F3 La2 N3 Y2 (Pm); SevenNet-l3i5 (machine-learned potential); formation enthalpy -2.5 eV atom⁻¹
Al1 Ga1 Mg2 O8 Sc2 (Pm); PBEsol (remark: doubtful: it includes the strain energy of another functional's geometry); formation enthalpy -2.9 eV atom⁻¹
Fe1 Rh1 Si1 (P6̄2m); PBEsol; formation enthalpy -0.5 eV atom⁻¹
Ba3 Pb4 Sr1 (Cm); PET-OMat-S (machine-learned potential); formation enthalpy -0.6 eV atom⁻¹
Al2AsSb (R3m); r2SCAN (remark: doubtful: it includes the strain energy of another functional's geometry); formation enthalpy -0.4 eV atom⁻¹
W3MoS6Te2 (Pm); PW91 (remark: doubtful: it includes the strain energy of another functional's geometry); formation enthalpy -0.7 eV atom⁻¹
MgSnSiO5 (Amm2); LDA (remark: doubtful: it includes the strain energy of another functional's geometry); formation enthalpy -2.6 eV atom⁻¹
Al1 O3 Y1 (P3m1); PBEsol; formation enthalpy -3.1 eV atom⁻¹; vs observed: Al1 O3 Y1 (perovskite, Pnma): formation enthalpy -1813.4 kJ/mol (298 K)